Simulation summary

Q: What does DD-PBE0 on HSE06 geometries give for W on Zr's site in monoclinic ZrO2 in P21/c (charge 0, spin 1, about C1 symmetry, nucleus: Zr with 7 O at 2.06 to 2.26 Å, 3.45 Å from the atom with the most spin) (remark: hardly checked against measurements for such a metal; the isotropic part lacks core polarization)?
A: The axial ⁹¹Zr hyperfine coupling b (A∥ = a + 2b) is -0.36 MHz.